Computed values

## W₂NbCN₂ (Amm2)
HSE06 results
remark: doubtful: it includes the strain energy of another functional's geometry
energy of formation: -0.42 eV/atom

## InPd₄Au (P3m1)
PBEsol results
energy of formation: -0.08 eV/atom